First-principles data

* N on O's site in amorphous InGaZnO4 of low density (4.75 g/cm³), at an O site originally bonded to Zn at 1.95 Å, Zn at 2.00 Å, Zn at 2.05 Å, In at 2.06 Å: r2SCAN (remark: a learned potential made the glass; not checked against measurements, and a related check on crystals missed; one site in one model) O vacancy filling energy relative to ½N<sub>2</sub> (q = 0 empty, q = -1 filled, E<sub>F</sub> at the CBM, negative if exothermic) 1.03 eV, O vacancy filling energy relative to ½N<sub>2</sub> (q = +2 empty, q = -1 filled, E<sub>F</sub> at the CBM, negative if exothermic) 1.06 eV